Relaxed structures from a DFT study of O on As's site next to a vacancy of Ga in GaAs (F-43m)

They can include metastable forms, forms that only their symmetry keeps from distorting, and reference structures, such as a clean host or a free molecule. Many lattices were held, and may come from another functional. Learned potentials proposed many of the starting structures, and made any amorphous part.

A supercell with the defect (31 As, 31 Ga and 1 O atoms, net moment 2 μB), relaxed in r2SCAN:
63
Lattice="0 0 -11.3358 11.3362 0 0 0 -11.3362 0" pbc="T T T"
Ga 5.663 -11.328 -11.323
Ga 2.738 -8.569 -11.314
Ga 11.324 -5.666 -11.323
Ga 8.568 -2.738 -11.314
As 1.258 -10.007 -9.989
As 1.394 -4.146 -10.012
As 4.146 -1.394 -10.012
As 10.003 -1.259 -9.983
As 7.081 -9.899 -9.921
As 4.222 -7.102 -9.941
As 9.901 -7.084 -9.919
As 7.102 -4.222 -9.941
Ga 2.752 -11.274 -8.552
Ga 2.807 -5.624 -8.566
Ga 5.624 -2.806 -8.566
Ga 11.275 -2.753 -8.55
Ga 8.513 -11.327 -8.519
Ga 0 -8.517 -8.521
Ga 5.643 -8.491 -8.501
Ga 8.491 -5.644 -8.501
As 4.237 -9.937 -7.092
As 9.898 -9.895 -7.064
As 1.42 -7.082 -7.087
As 7.087 -7.086 -7.086
As 4.26 -4.259 -7.124
As 9.939 -4.235 -7.091
As 1.41 -1.407 -7.095
As 7.083 -1.418 -7.087
Ga 5.661 -11.322 -5.651
Ga 11.317 -11.319 -5.658
Ga 5.667 -5.668 -5.676
Ga 11.323 -5.664 -5.651
Ga 2.839 -2.841 -5.71
Ga 2.811 -8.554 -5.63
Ga 8.483 -8.483 -5.626
Ga 8.553 -2.811 -5.63
As 4.265 -7.123 -4.257
As 1.459 -4.253 -4.255
As 7.122 -4.263 -4.257
As 4.253 -1.458 -4.255
As 1.398 -10.005 -4.152
As 7.108 -9.951 -4.214
As 9.951 -7.107 -4.214
As 10.005 -1.398 -4.151
Ga 2.84 -5.702 -2.85
Ga 5.632 -8.56 -2.814
Ga 8.557 -5.633 -2.814
Ga 5.702 -2.84 -2.85
Ga 8.589 -11.249 -2.722
Ga 11.246 -8.591 -2.721
Ga 0.28 -2.712 -2.722
Ga 2.71 -0.28 -2.722
O 1.759 -1.759 -1.756
As 4.256 -4.255 -1.459
As 4.154 -10.023 -1.404
As 1.403 -7.102 -1.421
As 7.105 -7.106 -1.416
As 10.022 -4.155 -1.403
As 7.102 -1.402 -1.42
As 10.118 -10.118 -1.178
Ga 2.715 -2.716 -0.276
Ga 8.57 -8.572 -0.064
Ga 5.665 -5.666 -0.013

A supercell with the defect (31 As, 31 Ga and 1 O atoms, net moment 2 μB), relaxed in HSE06:
63
Lattice="0 0 -11.3358 11.3362 0 0 0 -11.3362 0" pbc="T T T"
Ga 5.659 -11.327 -11.331
Ga 2.755 -8.548 -11.333
Ga 11.33 -5.66 -11.331
As 1.265 -9.942 -9.976
As 1.408 -4.148 -10.025
As 4.145 -1.398 -10.024
As 7.06 -9.885 -9.926
As 4.221 -7.097 -9.939
As 9.89 -7.058 -9.923
As 7.093 -4.223 -9.939
As 9.922 -1.294 -9.946
Ga 2.753 -11.299 -8.57
Ga 2.81 -5.627 -8.564
Ga 5.624 -2.805 -8.568
Ga 11.315 -2.766 -8.559
Ga 8.477 -11.281 -8.497
Ga 5.637 -8.488 -8.493
Ga 11.295 -8.483 -8.507
Ga 8.489 -5.637 -8.493
As 4.221 -9.941 -7.1
As 9.893 -9.886 -7.054
As 1.421 -7.084 -7.088
As 7.086 -7.085 -7.082
As 4.263 -4.259 -7.127
As 9.943 -4.224 -7.096
As 1.407 -1.402 -7.099
As 7.084 -1.419 -7.088
Ga 5.664 -11.319 -5.651
Ga 11.323 -11.322 -5.662
Ga 5.671 -5.67 -5.677
Ga 2.844 -2.843 -5.719
Ga 2.809 -8.562 -5.628
Ga 8.482 -8.481 -5.613
Ga 11.322 -5.67 -5.649
Ga 8.564 -2.808 -5.629
As 4.266 -7.127 -4.264
As 1.464 -4.254 -4.265
As 7.13 -4.263 -4.264
As 4.255 -1.462 -4.263
As 1.401 -10.016 -4.15
As 7.116 -9.956 -4.2
As 9.957 -7.116 -4.198
As 10.018 -1.399 -4.15
Ga 2.85 -5.704 -2.861
Ga 5.704 -2.85 -2.862
Ga 5.637 -8.563 -2.819
Ga 8.564 -5.637 -2.819
Ga 8.601 -11.287 -2.714
Ga 11.284 -8.604 -2.71
Ga 0.294 -2.715 -2.726
Ga 2.714 -0.291 -2.725
O 1.768 -1.767 -1.76
As 4.266 -4.264 -1.466
As 4.149 -10.022 -1.414
As 1.407 -7.086 -1.427
As 7.107 -7.106 -1.423
As 10.026 -4.15 -1.415
As 7.086 -1.404 -1.427
As 10.113 -10.114 -1.146
Ga 2.731 -2.728 -0.292
Ga 8.565 -8.562 -0.047
Ga 5.674 -5.678 -0.012
Ga 8.541 -2.766 -0.006

A supercell with the defect (31 As, 31 Ga and 1 O atoms, net moment 2 μB), relaxed in PBEsol:
63
Lattice="0 0 -11.3358 11.3362 0 0 0 -11.3362 0" pbc="T T T"
Ga 5.666 -11.326 -11.324
Ga 2.732 -8.571 -11.301
Ga 11.324 -5.668 -11.323
Ga 8.571 -2.732 -11.3
As 1.203 -10.03 -10.047
As 1.385 -4.134 -10.015
As 4.133 -1.385 -10.015
As 10.029 -1.202 -10.047
As 7.079 -9.902 -9.909
As 4.22 -7.102 -9.939
As 9.904 -7.082 -9.908
As 7.102 -4.22 -9.938
Ga 2.722 -11.249 -8.574
Ga 2.8 -5.617 -8.572
Ga 5.617 -2.799 -8.573
Ga 11.246 -2.724 -8.574
Ga 0.017 -8.526 -8.53
Ga 5.639 -8.491 -8.495
Ga 8.491 -5.641 -8.496
Ga 8.524 -0.013 -8.53
As 4.227 -9.942 -7.097
As 9.896 -9.895 -7.07
As 1.421 -7.081 -7.086
As 7.087 -7.087 -7.084
As 4.26 -4.258 -7.126
As 9.942 -4.227 -7.097
As 1.402 -1.403 -7.109
As 7.083 -1.42 -7.087
Ga 5.664 -11.321 -5.653
Ga 11.315 -11.318 -5.663
Ga 5.667 -5.666 -5.676
Ga 11.322 -5.665 -5.653
Ga 2.834 -2.834 -5.72
Ga 2.811 -8.554 -5.628
Ga 8.484 -8.485 -5.623
Ga 8.553 -2.812 -5.628
As 4.269 -7.126 -4.253
As 1.462 -4.253 -4.259
As 7.126 -4.268 -4.252
As 4.254 -1.461 -4.259
As 7.115 -9.955 -4.204
As 9.956 -7.114 -4.205
As 1.396 -10.006 -4.148
As 10.005 -1.396 -4.146
Ga 2.839 -5.705 -2.852
Ga 5.705 -2.84 -2.852
Ga 5.634 -8.562 -2.804
Ga 8.561 -5.636 -2.805
Ga 8.608 -11.238 -2.706
Ga 11.235 -8.611 -2.706
Ga 0.286 -2.712 -2.721
Ga 2.711 -0.286 -2.721
O 1.756 -1.756 -1.752
As 4.26 -4.26 -1.456
As 4.15 -10.021 -1.4
As 1.402 -7.107 -1.419
As 7.117 -7.117 -1.404
As 10.02 -4.151 -1.399
As 7.106 -1.402 -1.418
As 10.157 -10.158 -1.107
Ga 2.713 -2.714 -0.282
Ga 8.582 -8.583 -0.045
Ga 5.671 -5.671 -0.008

A supercell with the defect (31 As, 31 Ga and 1 O atoms, net moment 2 μB), relaxed in RPBE:
63
Lattice="0 0 -11.3358 11.3362 0 0 0 -11.3362 0" pbc="T T T"
Ga 5.667 -11.326 -11.321
Ga 2.72 -8.581 -11.297
Ga 11.323 -5.669 -11.32
Ga 8.581 -2.72 -11.296
As 1.178 -10.073 -10.08
As 10.073 -1.176 -10.081
As 1.383 -4.134 -10.005
As 4.133 -1.383 -10.005
As 7.086 -9.904 -9.909
As 4.216 -7.109 -9.945
As 9.905 -7.088 -9.907
As 7.109 -4.216 -9.944
Ga 2.713 -11.244 -8.574
Ga 2.802 -5.617 -8.577
Ga 5.619 -2.8 -8.576
Ga 11.241 -2.715 -8.576
Ga 0.029 -8.543 -8.545
Ga 5.64 -8.492 -8.498
Ga 8.49 -5.642 -8.498
Ga 8.543 -0.023 -8.545
As 4.225 -9.942 -7.098
As 9.896 -9.893 -7.074
As 1.428 -7.089 -7.097
As 7.084 -7.085 -7.084
As 4.259 -4.257 -7.125
As 9.942 -4.225 -7.098
As 1.401 -1.402 -7.104
As 7.093 -1.425 -7.097
Ga 5.668 -11.327 -5.659
Ga 11.312 -11.315 -5.663
Ga 5.664 -5.665 -5.674
Ga 11.328 -5.669 -5.66
Ga 2.832 -2.834 -5.716
Ga 2.81 -8.552 -5.626
Ga 8.483 -8.483 -5.625
Ga 8.551 -2.811 -5.626
As 1.451 -4.248 -4.253
As 4.248 -1.451 -4.253
As 7.116 -9.956 -4.205
As 4.268 -7.123 -4.248
As 9.957 -7.115 -4.205
As 7.122 -4.267 -4.249
As 1.392 -9.997 -4.146
As 9.996 -1.393 -4.146
Ga 5.634 -8.562 -2.802
Ga 2.836 -5.699 -2.849
Ga 8.561 -5.636 -2.804
Ga 5.699 -2.837 -2.849
Ga 8.613 -11.229 -2.698
Ga 11.226 -8.614 -2.698
Ga 0.262 -2.705 -2.715
Ga 2.703 -0.263 -2.715
O 1.719 -1.72 -1.717
As 4.151 -10.015 -1.398
As 1.4 -7.107 -1.417
As 7.127 -7.127 -1.406
As 4.253 -4.253 -1.445
As 10.014 -4.152 -1.398
As 7.107 -1.4 -1.417
As 10.194 -10.195 -1.09
Ga 2.704 -2.705 -0.259
Ga 8.601 -8.602 -0.054
Ga 5.675 -5.675 -0.012
